Q: What does r²SCAN give for YCuAuIn in F-43m, no. 216?
A: The computed fundamental gap including spin–orbit effects is 0.00 eV.

Task: estimate the r²SCAN result for GaPaS4 in I41/amd, no. 141.
Answer: hole effective mass in the ab plane 1.1 m_0 and hole effective mass along c 0.84 m_0